With r²SCAN+D3(BJ), we obtain for digallium pentatelluride (space group I4/m) (remark: doubtful: it includes the strain energy of another functional's geometry) a formation energy per atom of -0.29 eV/atom.

Calculations on RuWO5 (space group Amm2) with vdW-DF yield a formation energy per atom of -1.74 eV/atom.

Calculations on ZrMoN2 (space group P-3m1) with DFT (LDA) (remark: doubtful) yield a formation energy per atom of -1.27 eV/atom.

With DFT-PBE, we obtain for Hf3Fe5B2 (space group P4/mbm) a formation energy per atom of -0.46 eV/atom.

With DFT-PBE, we obtain for TiTaAl6 (space group Cmmm) (remark: doubtful: it includes the strain energy of another functional's geometry) a formation energy per atom of -0.37 eV/atom.

With DFT-PBE, we obtain for SnSiGe2 (space group P-4m2) a formation energy per atom of 0.08 eV/atom.

Calculations on Ni4Sb3S5 (space group R3) with DFT-PBEsol yield a formation energy per atom of -0.36 eV/atom.

With r²SCAN+D3(BJ), we obtain for AuGaF4 (space group Cmmm) a formation energy per atom of -1.96 eV/atom.